{"compound": "orthorhombic URe₂", "method": "r2SCAN", "nearest neighbours (Re–Re) [Å]": 2.54, "nearest neighbours (U–Re) [Å]": 2.94}
{"compound": "Ba₂CaTe₃", "space_group": "No. 164", "method": "r2SCAN+rVV10", "mean Bader basin volume (Ba) [Å³]": 29.1, "mean Bader basin volume (Ca) [Å³]": 15.6, "mean Bader basin volume (Te) [Å³]": 53.8}